First-principles data

Crystal & Case & Functional & max. Ru-P bond length (adsorbate) [Å] & max. F-P bond length (adsorbate) [Å] \\
\hline
Ru(PF$_3$)$_5$ on Ru(0001) with 5.7 preadsorbed NH per nm² & A = 1.59 nm² & rev-vdW-DF2 & 2.26 & 1.59 \\